Computed values

Compound & Symmetry & Case & Theory & Computed band gap [eV] & measured \\
\hline
WZ aluminum arsenide & - & - & GW (G0W0 from HSE06) & 2.70 & AlAs (F-43m): band gap 2.17 eV (298 K) \\
SnSi7 & Amm2, #38 & - & GFN1-xTB (tight binding) & 0.00 & - \\
arsenic selenide (As2Se3) & P-3m1, #164 & pressurized to 4 GPa & HSE06+D3 & 0.61 & As2Se3 (amorphous) at ambient pressure: optical gap 1.75 eV (approximate) \\
BiPd4Pt & C2/m, #12 & - & BEEF-vdW & 0.00 & - \\